Computed values

Sn2ZnMgK4 (No. 12) | r2SCAN shifted to the HSE06 gap | refractive index at 589 nm (along b) 3.28 | refractive index at 589 nm (at 24° from c) 3.91 | refractive index at 589 nm (at 23° from a) 4.71
CaSc4Al5 (P4/mmm) | r²SCAN | interband ε2 (0.5 eV) 31 | interband ε2 (0.75 eV) 17 | interband ε2 (1 eV) 23 | interband ε2 (1.25 eV) 23 | interband ε2 (1.5 eV) 33 | interband ε2 (2 eV) 25
Cu6Sr2Sb5 (No. 139) | r²SCAN | resistivity times mean free path along worst axis 44.9 ×10⁻¹⁶ Ω m²
Cr2MnRbO8 (No. 2) | r2SCAN+U | largest spin moment within a sphere 3.25 μB
RhCaAs2 (No. 62) | r²SCAN | interband ε2 (0.5 eV) 20 | interband ε2 (0.75 eV) 15 | interband ε2 (1 eV) 23 | interband ε2 (1.25 eV) 20 | interband ε2 (1.5 eV) 14 | interband ε2 (2 eV) 15
V8Al4C3N (P-3m1) | r²SCAN | elastic constant (C11) 351 GPa | elastic constant (C12) 82.4 GPa | elastic constant (C13) 118 GPa | elastic constant (C33) 350 GPa | elastic constant (C44) 159 GPa | elastic constant (C14) 1.5 GPa
InZnRh2Sr2 (No. 72) | r²SCAN | field gradient Vzz (Sr) 0.39 ×10²¹ V/m² | field gradient's asymmetry (Sr) 0.34 | quadrupole coupling size (Sr) 2.91 MHz | highest NQR line (Sr) 0.480 MHz | field gradient Vzz (Rh) -1.72 ×10²¹ V/m² | field gradient's asymmetry (Rh) 0.94
AlNb5P2 (No. 140) | r²SCAN | volume 16.1 Å³/atom
NpKGeO5 (No. 15) | r²SCAN | volume 15.7 Å³/atom
IrZr3Hf3Sb2 (No. 189) | r²SCAN | resistivity times mean free path along worst axis 52.2 ×10⁻¹⁶ Ω m²
tetragonal AgTmTe2 | HSE (remark: 4f levels left out) | computed band gap 1.40 eV
gadolinium calcium oxyborate (No. 8) | r2SCAN shifted to the HSE06 gap | onset of direct absorption at 1 per μm 6.36 eV | computed onset above band gap 0.17 eV | onset of direct absorption at 10 per μm 7.55 eV | direct absorption at 589 nm 0.00 per μm | efficiency of an ideal solar cell 0.5 μm thick by direct absorption 0.0 %
InCoRbCl6 (No. 5) | r2SCAN+U+rVV10 shifted to the HSE06 gap | refractive index at long wavelengths 1.70 | electronic permittivity 2.89 | refractive index at 589 nm 1.73 | birefringence at long wavelengths 0.019 | birefringence at 589 nm 0.022 | Abbe number 37
FeRh2Si (No. 123) | r²SCAN | magnetisation 0.85 T | spin polarisation at Fermi level -36 %
V2MnFr2O6Br2 (No. 35) | r2SCAN+U | field gradient Vzz (Fr) 9.15 ×10²¹ V/m² | field gradient's asymmetry (Fr) 0.11 | field gradient Vzz (Mn) -8.31 ×10²¹ V/m² | field gradient's asymmetry (Mn) 0.34 | quadrupole coupling size (Mn) 66.3 MHz | highest NQR line (Mn) 19.5 MHz
Sc5Bi4Te (I4/m) | r2SCAN+rVV10 | shear modulus 39.4 GPa | Young's modulus 98.7 GPa | Poisson ratio 0.25 | density 7.46 g/cm³ | hydrostatic bulk modulus 66.8 GPa | universal anisotropy index 0.97